r²SCAN run on CuAu5Zn4 (space group No. 123) finished: EFG Vzz (Cu) = 0.70 ×10²¹ V/m², η of the EFG at Cu = 0.00, unsigned quadrupole coupling constant (QCC) of Cu = 3.75 MHz, maximum copper nuclear quadrupole resonance (NQR) frequency = 1.87 MHz
r²SCAN run on ScSn5 (space group Cmmm) finished: EFG Vzz (Sc) = -0.70 ×10²¹ V/m², η of the EFG at Sc = 0.18, unsigned quadrupole coupling constant (QCC) of Sc = 3.72 MHz, maximum scandium nuclear quadrupole resonance (NQR) frequency = 0.795 MHz
r²SCAN run on ScMnFe4 (space group No. 216) finished: EFG Vzz (Sc) = 0.00 ×10²¹ V/m², EFG Vzz (Mn) = 0.00 ×10²¹ V/m², EFG Vzz (Fe) = -5.51 ×10²¹ V/m², η of the EFG at Fe = 0.00
r²SCAN run on MgPd3Au2 (space group No. 65) finished: EFG Vzz (Mg) = 0.19 ×10²¹ V/m², η of the EFG at Mg = 0.40, unsigned quadrupole coupling constant (QCC) of Mg = 0.917 MHz, maximum magnesium nuclear quadrupole resonance (NQR) frequency = 0.267 MHz
r²SCAN run on CuZnP (space group No. 5) finished: EFG Vzz (Cu) = 4.65 ×10²¹ V/m², η of the EFG at Cu = 0.54, unsigned quadrupole coupling constant (QCC) of Cu = 24.8 MHz, maximum copper nuclear quadrupole resonance (NQR) frequency = 13.0 MHz, EFG Vzz (Zn) = -3.81 ×10²¹ V/m², η of the EFG at Zn = 0.44
r²SCAN run on Ti6VNi5 (space group No. 10) finished: EFG Vzz (V) = -2.00 ×10²¹ V/m², η of the EFG at V = 0.55, unsigned quadrupole coupling constant (QCC) of V = 2.51 MHz, maximum vanadium nuclear quadrupole resonance (NQR) frequency = 0.521 MHz
r2SCAN+rVV10 run on Tl2MgGeSe4 (space group No. 121) finished: EFG Vzz (Tl) = -5.90 ×10²¹ V/m², η of the EFG at Tl = 0.01, EFG Vzz (Mg) = -0.94 ×10²¹ V/m², η of the EFG at Mg = 0.00, unsigned quadrupole coupling constant (QCC) of Mg = 4.54 MHz, maximum magnesium nuclear quadrupole resonance (NQR) frequency = 1.36 MHz
r²SCAN run on La3NiAl3Ge2 (space group P-62m) finished: EFG Vzz (La) = 5.43 ×10²¹ V/m², η of the EFG at La = 0.43, unsigned quadrupole coupling constant (QCC) of La = 27.1 MHz, maximum lanthanum nuclear quadrupole resonance (NQR) frequency = 5.69 MHz, EFG Vzz (Ni) = 2.64 ×10²¹ V/m², η of the EFG at Ni = 0.20
r²SCAN run on TiTaFeRu (space group No. 99) finished: EFG Vzz (Ti) = -0.22 ×10²¹ V/m², η of the EFG at Ti = 0.00, unsigned quadrupole coupling constant (QCC) of Ti = 1.33 MHz, maximum titanium nuclear quadrupole resonance (NQR) frequency = 0.286 MHz, EFG Vzz (Ta) = 3.15 ×10²¹ V/m², η of the EFG at Ta = 0.00
r²SCAN run on LaPd6Sn4 (space group No. 187) finished: EFG Vzz (La) = -5.32 ×10²¹ V/m², η of the EFG at La = 0.00, unsigned quadrupole coupling constant (QCC) of La = 26.5 MHz, maximum lanthanum nuclear quadrupole resonance (NQR) frequency = 5.68 MHz
r²SCAN run on La8CoAg2 (space group No. 12) finished: EFG Vzz (Co) = -1.12 ×10²¹ V/m², η of the EFG at Co = 0.56, unsigned quadrupole coupling constant (QCC) of Co = 11.4 MHz, maximum cobalt nuclear quadrupole resonance (NQR) frequency = 2.35 MHz, EFG Vzz (Ag) = 8.39 ×10²¹ V/m², η of the EFG at Ag = 0.52
r2SCAN+rVV10 run on KCaAlTe3 (space group Cmcm) finished: EFG Vzz (K) = 0.35 ×10²¹ V/m², η of the EFG at K = 0.86, unsigned quadrupole coupling constant (QCC) of K = 0.517 MHz, maximum potassium nuclear quadrupole resonance (NQR) frequency = 0.288 MHz, EFG Vzz (Ca) = 1.60 ×10²¹ V/m², η of the EFG at Ca = 0.27
r²SCAN run on Sc3Ag2Au (space group No. 123) finished: EFG Vzz (Ag) = 1.09 ×10²¹ V/m², η of the EFG at Ag = 0.00
r²SCAN run on Zr3GeO8 (space group No. 121) finished: EFG Vzz (Ge) = 4.90 ×10²¹ V/m², η of the EFG at Ge = 0.00, unsigned quadrupole coupling constant (QCC) of Ge = 23.2 MHz, maximum germanium nuclear quadrupole resonance (NQR) frequency = 3.87 MHz
r2SCAN+U run on Sn3MoF9 (space group Cc) finished: EFG Vzz (Mo) = 2.17 ×10²¹ V/m², η of the EFG at Mo = 0.18, unsigned quadrupole coupling constant (QCC) of Mo = 1.16 MHz, maximum molybdenum nuclear quadrupole resonance (NQR) frequency = 0.344 MHz
r²SCAN run on LaCuSnS3 (space group No. 11) finished: EFG Vzz (La) = 4.89 ×10²¹ V/m², η of the EFG at La = 0.79, unsigned quadrupole coupling constant (QCC) of La = 24.4 MHz, maximum lanthanum nuclear quadrupole resonance (NQR) frequency = 4.88 MHz, EFG Vzz (Cu) = 1.84 ×10²¹ V/m², η of the EFG at Cu = 0.94